Computed values

## Mo2WTaP4 (Pmm2), under -0.8% of biaxial strain in the (001) plane (on the ordered crystal's own axes)
rev-vdW-DF2 results
D(E) averaged from about 0.4 eV below to about 0.4 eV above E_F: 0.378 states/eV per atom

## simple cubic germanium
GFN1-xTB (tight binding) results
D(E) averaged from about 0.4 eV below to about 0.4 eV above E_F: 0.524 states/eV per atom